First-principles data

| formula | system | theory | remark | log10 of the uptake rate on Ru(0001) over that on HfO2 (150 °C) |
|---|---|---|---|---|
| bare Ru(0001) versus amorphous HfO2 with 6.7 OH per nm² | initial uptake of tetrakis(tert-butoxo)hafnium after the inhibitor trimethoxy(propyl)silane (100 Pa; a full layer wherever it stays), precursor at 10 Pa | transition-state theory on r2SCAN+rVV10 (no better than guessing on published processes) | this method missed its lab check on sticking probabilities; first steps on ideal surfaces, not a film's selectivity; one patch of a glass that a learned potential made; this approach missed its lab check on selectivity; uptake on Ru(0001) may be too high | 25.6 |